DFT results

When orthorhombic CaAg2Al5 intermetallic (Immm) is calculated with r²SCAN, the volume is 19 Å³ per atom.